formula; space group; case; functional; result
Hf2ZrCrN4; Pmmm; -; MS1; "average DOS within approximately ±0.2 eV of the Fermi level 0.292 states/eV per atom; degree of spin polarisation around EF -3.70 %; maximum site-projected spin moment 2.761 μ_B"
Rb2KHg3Bi2; No. 166; on the lattice of Rb2KAu3Bi2; SOGGA; average DOS within approximately ±0.2 eV of the Fermi level 0.745 states/eV per atom
MnFe5GeGa; No. 38; -; HSE06; "average DOS within approximately ±0.2 eV of the Fermi level 0.316 states/eV per atom; degree of spin polarisation around EF -16.62 %; maximum site-projected spin moment 3.990 μ_B"
Zr2PdAu3Al2; No. 156; -; SOGGA; average DOS within approximately ±0.2 eV of the Fermi level 0.505 states/eV per atom